DFT results

With r2SCAN+rVV10, we obtain for the etch step (*Si)SiF3 + HCl(g) → *SiH + SiClF3(g) (HCl breaking the last Si-Si back bond; once the site has reacted with 2 HF) on Si(110), with one H on each top Si atom (1.25 nm² cell) (remark: may include the relief of strain in an etched pit) a Si–H distance of the newly created bond at the product geometry of 1.49 Å.